First-principles data

We ran r2SCAN on Cd2N4NbW in P-6m2 (at a pressure of 5 GPa) and found that its dilatation ΔV/V is -2.083 %.
We ran r2SCAN on NbIrGa5 in P4/mmm (at 10 GPa) and found that its dilatation ΔV/V is -6.075 %.
When BaBiF6 in R-3m (at 2 GPa) is calculated with r2SCAN, the dilatation ΔV/V is -3.247 %.
When W8Pt in I4/mmm (at 12 GPa) is calculated with r2SCAN, the dilatation ΔV/V is -3.526 %.
We ran HSE06 on Cl4CsH2Rb in I422 (at a pressure of 0.5 GPa) and found that its dilatation ΔV/V is -3.807 %.
We ran r2SCAN on Co2MoTi in I4/mmm (at a pressure of 5 GPa) and found that its dilatation ΔV/V is -2.071 %.
We ran r2SCAN on Cu2Ni5Ru in P-6m2 (at a pressure of 2.5 GPa) and found that its dilatation ΔV/V is -1.194 %.
We ran r2SCAN on HgSe3Te3Zn5 in P3m1 (at a pressure of 1.5 GPa) and found that its dilatation ΔV/V is -2.658 %.
We ran r2SCAN on O6ScTaZr in P42nm (at a pressure of 15 GPa) and found that its dilatation ΔV/V is -5.997 %.
When AgBaGaMg in R3m (at a pressure of 1.5 GPa) is calculated with r2SCAN, the dilatation ΔV/V is -3.801 %.
When MgLa2 in I4/mmm (at 4.5 GPa) is calculated with r2SCAN, the dilatation ΔV/V is -12.27 %.
When AgCuCl6 in R-3 (at 3 GPa) is calculated with r2SCAN, the dilatation ΔV/V is -8.682 %.
We ran r2SCAN on Zr6MnSn2 in P-62m (at 6 GPa) and found that its dilatation ΔV/V is -4.776 %.
When Cd2PbSeTe2 in P3m1 (at a pressure of 2 GPa) is calculated with HSE06, the dilatation ΔV/V is -4.978 %.
When Cd3Zn5Te8 in R3m (at 1.5 GPa) is calculated with r2SCAN, the dilatation ΔV/V is -3.050 %.
We ran HSE06+D3 on Se2Si in Ibam (at a pressure of 2 GPa) and found that its dilatation ΔV/V is -14.27 %.
When Cd5HgS5Te in P3m1 (at a pressure of 8 GPa) is calculated with r2SCAN, the dilatation ΔV/V is -10.60 %.
We ran r2SCAN on AlAuO6Ti2 in P4/mmm (at a pressure of 9 GPa) and found that its dilatation ΔV/V is -4.186 %.
We ran r2SCAN on HgPb3Te4 in P4/mmm (at a pressure of 6 GPa) and found that its dilatation ΔV/V is -10.44 %.
When Mo3Nb5 in P4/mmm (at a pressure of 15 GPa) is calculated with r2SCAN, the dilatation ΔV/V is -6.122 %.
When hcp Ar (at a pressure of 1 GPa) is calculated with HSE06+D3, the dilatation ΔV/V is -19.05 %.
We ran PBEsol on Mn3Si2Te6 in P-31c (at a pressure of 4.5 GPa) (remark: not the ground state) and found that its dilatation ΔV/V is -13.81 %.
When BIn3N8Y4 in P3m1 (at a pressure of 5 GPa) is calculated with HSE06, the dilatation ΔV/V is -3.539 %.
When PtS3Se3Sn2 in P3m1 (at a pressure of 1.5 GPa) is calculated with HSE06+D3, the dilatation ΔV/V is -5.471 %.